{"compound": "monoclinic hafnia", "system": "pair made of substitutional C on the O site and an interstitial H atom, O sublattice position coordinated by 3 Hf atoms, mean separation 2.08 Å, total spin magnetization 0 μB (charge state +3), 1 μB (charge state +2), metastable state of the +3 defect", "method": "DFT-HSE06", "remark": "it has rearranged away from the named sites; one charge is never the lowest (negative U); the carrier changes its orbital on the way; one vibration describes it poorly; the host also self-traps holes; from an extrapolated curve; such barriers missed their lab check, and real ones can be far lower", "Marcus activation energy for hole capture by the defect in charge state +2 [eV]": 0.03}